Computed values

gaseous AlF3(thf), name: trifluoro(tetrahydrofuran)aluminium / binary-encounter-Bethe (BEB) theory on Hartree-Fock orbitals with an ωB97M-V threshold (remark: not checked against measurements) / k$_{ion}$ (Maxwellian electrons, k$_{BT}$ = 2 eV): 6.4e-17 m³/s / k$_{ion}$ (Maxwellian electrons, k$_{BT}$ = 3 eV): 8.9e-16 m³/s / k$_{ion}$ (Maxwellian electrons, k$_{BT}$ = 5 eV): 9.2e-15 m³/s / k$_{ion}$ (Maxwellian electrons, k$_{BT}$ = 10 eV): 6.9e-14 m³/s
gaseous (SiMe2OMe)2O, name: 1,3-dimethoxytetramethyldisiloxane / binary-encounter-Bethe (BEB) theory on Hartree-Fock orbitals with an ωB97M-V threshold (remark: not checked against measurements) / k$_{ion}$ (Maxwellian electrons, k$_{BT}$ = 2 eV): 3e-16 m³/s / k$_{ion}$ (Maxwellian electrons, k$_{BT}$ = 3 eV): 3.1e-15 m³/s / k$_{ion}$ (Maxwellian electrons, k$_{BT}$ = 5 eV): 2.5e-14 m³/s / k$_{ion}$ (Maxwellian electrons, k$_{BT}$ = 10 eV): 1.6e-13 m³/s
gaseous SiCl3(NH3), name: amminetrichlorosilicon / binary-encounter-Bethe (BEB) theory on Hartree-Fock orbitals with an ωB97M-V threshold (remark: not checked against measurements) / k$_{ion}$ (Maxwellian electrons, k$_{BT}$ = 2 eV): 4.8e-16 m³/s / k$_{ion}$ (Maxwellian electrons, k$_{BT}$ = 3 eV): 3.4e-15 m³/s / k$_{ion}$ (Maxwellian electrons, k$_{BT}$ = 5 eV): 2.1e-14 m³/s / k$_{ion}$ (Maxwellian electrons, k$_{BT}$ = 10 eV): 1.1e-13 m³/s
gaseous AsF2, name: arsenic difluoride / binary-encounter-Bethe (BEB) theory on Hartree-Fock orbitals with an ωB97M-V threshold (remark: not checked against measurements) / k$_{ion}$ (Maxwellian electrons, k$_{BT}$ = 2 eV): 1.2e-16 m³/s / k$_{ion}$ (Maxwellian electrons, k$_{BT}$ = 3 eV): 8.2e-16 m³/s / k$_{ion}$ (Maxwellian electrons, k$_{BT}$ = 5 eV): 5.1e-15 m³/s / k$_{ion}$ (Maxwellian electrons, k$_{BT}$ = 10 eV): 2.8e-14 m³/s
gaseous Sn(NMe2)3, name: tris(dimethylamido)tin / binary-encounter-Bethe (BEB) theory on Hartree-Fock orbitals with an ωB97M-V threshold (remark: not checked against measurements) / k$_{ion}$ (Maxwellian electrons, k$_{BT}$ = 2 eV): 1.1e-15 m³/s / k$_{ion}$ (Maxwellian electrons, k$_{BT}$ = 3 eV): 6.9e-15 m³/s / k$_{ion}$ (Maxwellian electrons, k$_{BT}$ = 5 eV): 3.9e-14 m³/s / k$_{ion}$ (Maxwellian electrons, k$_{BT}$ = 10 eV): 1.9e-13 m³/s
gaseous InH2(hmds), name: (bis(trimethylsilyl)amido)dihydridoindium / binary-encounter-Bethe (BEB) theory on Hartree-Fock orbitals with an ωB97M-V threshold (remark: not checked against measurements) / k$_{ion}$ (Maxwellian electrons, k$_{BT}$ = 2 eV): 6.8e-16 m³/s / k$_{ion}$ (Maxwellian electrons, k$_{BT}$ = 3 eV): 5.5e-15 m³/s / k$_{ion}$ (Maxwellian electrons, k$_{BT}$ = 5 eV): 3.7e-14 m³/s / k$_{ion}$ (Maxwellian electrons, k$_{BT}$ = 10 eV): 2e-13 m³/s
gaseous Hf(NMe2)(OH)2, name: (dimethylamido)dihydroxohafnium / binary-encounter-Bethe (BEB) theory on Hartree-Fock orbitals with an ωB97M-V threshold (remark: not checked against measurements; Hartree-Fock's electronic state may differ from DFT's) / k$_{ion}$ (Maxwellian electrons, k$_{BT}$ = 2 eV): 1.3e-15 m³/s / k$_{ion}$ (Maxwellian electrons, k$_{BT}$ = 3 eV): 6.1e-15 m³/s / k$_{ion}$ (Maxwellian electrons, k$_{BT}$ = 5 eV): 2.7e-14 m³/s / k$_{ion}$ (Maxwellian electrons, k$_{BT}$ = 10 eV): 1.2e-13 m³/s
gaseous PtCl3, name: platinum trichloride / binary-encounter-Bethe (BEB) theory on Hartree-Fock orbitals with an ωB97M-V threshold (remark: not checked against measurements; Hartree-Fock's electronic state may differ from DFT's) / k$_{ion}$ (Maxwellian electrons, k$_{BT}$ = 2 eV): 1.7e-16 m³/s / k$_{ion}$ (Maxwellian electrons, k$_{BT}$ = 3 eV): 1.9e-15 m³/s / k$_{ion}$ (Maxwellian electrons, k$_{BT}$ = 5 eV): 1.5e-14 m³/s / k$_{ion}$ (Maxwellian electrons, k$_{BT}$ = 10 eV): 8.6e-14 m³/s
gaseous AlMe(OiPr), name: isopropoxo(methyl)aluminium / binary-encounter-Bethe (BEB) theory on Hartree-Fock orbitals with an ωB97M-V threshold (remark: not checked against measurements) / k$_{ion}$ (Maxwellian electrons, k$_{BT}$ = 2 eV): 7.6e-16 m³/s / k$_{ion}$ (Maxwellian electrons, k$_{BT}$ = 3 eV): 4.2e-15 m³/s / k$_{ion}$ (Maxwellian electrons, k$_{BT}$ = 5 eV): 2.3e-14 m³/s / k$_{ion}$ (Maxwellian electrons, k$_{BT}$ = 10 eV): 1.1e-13 m³/s
gaseous InCl2(OPh), name: dichloro(phenoxo)indium / binary-encounter-Bethe (BEB) theory on Hartree-Fock orbitals with an ωB97M-V threshold (remark: not checked against measurements) / k$_{ion}$ (Maxwellian electrons, k$_{BT}$ = 2 eV): 6.5e-16 m³/s / k$_{ion}$ (Maxwellian electrons, k$_{BT}$ = 3 eV): 4.7e-15 m³/s / k$_{ion}$ (Maxwellian electrons, k$_{BT}$ = 5 eV): 2.9e-14 m³/s / k$_{ion}$ (Maxwellian electrons, k$_{BT}$ = 10 eV): 1.5e-13 m³/s
gaseous InBr3(NHMe2), name: tribromo(dimethylamine)indium / binary-encounter-Bethe (BEB) theory on Hartree-Fock orbitals with an ωB97M-V threshold (remark: not checked against measurements) / k$_{ion}$ (Maxwellian electrons, k$_{BT}$ = 2 eV): 7.2e-16 m³/s / k$_{ion}$ (Maxwellian electrons, k$_{BT}$ = 3 eV): 5.8e-15 m³/s / k$_{ion}$ (Maxwellian electrons, k$_{BT}$ = 5 eV): 3.6e-14 m³/s / k$_{ion}$ (Maxwellian electrons, k$_{BT}$ = 10 eV): 1.7e-13 m³/s
gaseous AuCl(N2), name: chloro(dinitrogen)gold / binary-encounter-Bethe (BEB) theory on Hartree-Fock orbitals with an ωB97M-V threshold (remark: not checked against measurements; Hartree-Fock's electronic state may differ from DFT's) / k$_{ion}$ (Maxwellian electrons, k$_{BT}$ = 2 eV): 3e-16 m³/s / k$_{ion}$ (Maxwellian electrons, k$_{BT}$ = 3 eV): 2.4e-15 m³/s / k$_{ion}$ (Maxwellian electrons, k$_{BT}$ = 5 eV): 1.5e-14 m³/s / k$_{ion}$ (Maxwellian electrons, k$_{BT}$ = 10 eV): 7.8e-14 m³/s